Simulation summary

Within transition-state theory on r²SCAN+rVV10, the reaction [C11H19O2]* + MoCl5 → Cl* + [C11H19O2]MoCl4 at a full inhibitor layer of 2,2,6,6-tetramethyl-3,5-heptanedione (enol) (bound by Hthd + OH* → C11H19O2* + H2O; 1.4 per nm²) on amorphous SiO2 with 4.1 OH per nm² (1.45 nm² cell, gas at 10 Pa) (remark: not checked against measurements; from a constrained structure, not a true saddle; one patch of a glass that a learned potential made; the reference layer relaxed to a lower form; the slab has a lower form; with estimated vibrations) is found to have a log10 of the first-order pre-exponential factor for reaction of the adsorbed species in s⁻¹ at 400 °C of 11.1 and a log10 of the first-order rate constant for reaction of the adsorbed species, in s⁻¹, at 400 °C of -17.7.

The reaction Ge-H* + SiMe3(NMe2) → Ge-NMe2* + SiHMe3 (SiMe3(NMe2) = (dimethylamino)trimethylsilane) on dimerized Ge(100)-(2×1) surface saturated with one H atom per dimer atom (1.28 nm² cell, gas at 10 Pa) was studied in transition-state theory on r²SCAN+rVV10 (remark: this method missed its lab check on sticking probabilities; with estimated vibrations), where its log10 of the first-order pre-exponential factor for reaction of the adsorbed species in s⁻¹ at 250 °C equals 11.0 and its log10 of the first-order rate constant for reaction of the adsorbed species, in s⁻¹, at 250 °C equals -4.7.

Within transition-state theory on r²SCAN+rVV10, the reaction [C2H3O2]* + MoOF4 → F* + [C2H3O2]MoOF3* at a full inhibitor layer of acetic acid (bound by AcOH → C2H3O2* + ½ H2; 7.4 per nm²) on bare tungsten(110) (1.48 nm² cell, gas at 10 Pa) (remark: not checked against measurements; a higher saddle may lie on the way; each molecule is taken to wait as the bound ion; from a constrained structure, not a true saddle; the adsorbed precursor is ionized, so this holds only at about one per cell; with estimated vibrations) is found to have a log10 of the first-order pre-exponential factor for reaction of the adsorbed species in s⁻¹ at 400 °C of 10.7 and a log10 of the first-order rate constant for reaction of the adsorbed species, in s⁻¹, at 400 °C of -8.5.

Within transition-state theory on r²SCAN+rVV10, the reaction [C4H9S]* + Mo(NMe2)4 → NMe2* + [C4H9S]Mo(NMe2)3 (Mo(NMe2)4 = tetrakis(dimethylamido)molybdenum) at a full inhibitor layer of butanethiol (bound by BuSH → C4H9S* + ½ H2; 5.9 per nm²), less one molecule per cell, on bare molybdenum(110) (1.54 nm² cell, gas at 10 Pa) (remark: not checked against measurements; from a constrained structure, not a true saddle; its electronic state is in doubt; with estimated vibrations) is found to have a log10 of the first-order pre-exponential factor for reaction of the adsorbed species in s⁻¹ at 250 °C of 9.4 and a log10 of the first-order rate constant for reaction of the adsorbed species, in s⁻¹, at 250 °C of -51.2.